Simulation summary

Compound & System & Functional & Remark & Binding energy E$_{b}$ of the aluminum 2p3/2 level with respect to the vacuum level of the surface without adsorbates (calibrated to one measured line) [eV] \\
\hline
bare, unpassivated (10$\bar{1}$0) AlN & surface Al atom (bonded to 3 N, and to C of the adsorbate; level with the adsorbate-free surface's top heavy atom) beside intact adsorbed hexafluorobutadiene, surface concentration Γ = 1.08 nm⁻² & r2SCAN ΔSCF on r2SCAN+rVV10 geometries & its lab check passed, but had no case like this; its calibration, in a metal, may not carry over; at best metastable, as a reacted form is lower & 78.28 \\